Calculations on Sc<sub>2</sub>InGa<sub>3</sub>N<sub>6</sub> (space group P-3m1) with PBEsol (remark: without LO-TO splitting) yield an ω<sub>max</sub>(Γ) of 655 1/cm.
Calculations on HgSn (space group Pm-3m) with HSE03 yield a computed electronic band gap of 0.00 eV. In experiments on HgSn (phase not stated), the band gap is 0 eV (a metal, no gap).
Calculations on MgMn<sub>6</sub>Se<sub>5</sub>Te<sub>2</sub> (space group R3m) (using the MgZn<sub>6</sub>Se<sub>5</sub>Te<sub>2</sub> cell parameters) with HSE06 yield a largest local magnetic moment (spin contribution) of 4.556 μB.
With HISS+SOC, we obtain for Al4GaAs5 (space group Imm2) a volume of 22.6 Å³ per atom.
With HSE06, we obtain for TiMoSi<sub>4</sub>C<sub>6</sub> (space group Pmm2) a volume of 11.1 Å³ per atom.
With BEEF-vdW, we obtain for CaAg3Si2 (space group P6/mmm) (on the lattice of CaAg3Ga2) a density of states within about 0.2 eV of the Fermi energy of 0.444 states/eV per atom.
With HISS, we obtain for Ca3In6BiSb2 (space group C2/m) a computed electronic band gap of 0.00 eV.
Calculations on Nb<sub>5</sub>VIn<sub>2</sub> (space group I4/mmm) with LDA (VWN) yield a density of states within about 0.2 eV of the Fermi energy of 0.627 states/eV per atom.
With PBEsol, we obtain for Mn<sub>2</sub>VAl<sub>3</sub> (space group P4/mmm) a K<sub>0</sub> of 145 GPa.
Calculations on KTlCu<sub>2</sub>Br<sub>3</sub>Cl (space group P1) with HSE06 yield a formation energy of -1.02 eV per atom.
With r²SCAN, we obtain for Cd<sub>2</sub>Zn<sub>3</sub>Te<sub>5</sub> (space group I-4m2) a m<sub>h</sub>* (harmonic average over directions) of 0.227 m_0.
With r²SCAN, we obtain for monoclinic In2Ag2SeSTe2 (space group C2, no. 5) a CBM effective mass of 0.08 m_0.
With PET-OMAD-S (machine-learned potential), we obtain for Ru<sub>5</sub>Pt<sub>3</sub> (space group P-6m2) a K<sub>0</sub> of 298 GPa.
With MACE-MPA-0 (machine-learned potential), we obtain for Ba4BiTeSBr (space group I-4m2) a C<sub>44</sub> of 12.35 GPa, a polycrystalline Poisson's ratio ν (Hill average) of 0.248, a polycrystalline longitudinal elastic wave velocity v<sub>l</sub> of 3.146 km/s, a polycrystalline transverse sound velocity of 1.820 km/s and a Debye temperature Θ<sub>D</sub> from the average sound velocity of 174.2 K.
Calculations on LaAuZn<sub>2</sub> (space group R3m) with HSE06 yield a density of states within about 0.2 eV of the Fermi energy of 0.773 states/eV per atom and a Fermi-surface average of v<sub>F</sub> of 4.418 10⁵ m/s.
With evGW0@r²SCAN, we obtain for GaAlBP<sub>3</sub> (space group P3m1) (+0.75% (0001) biaxial strain) a computed electronic band gap of 1.93 eV.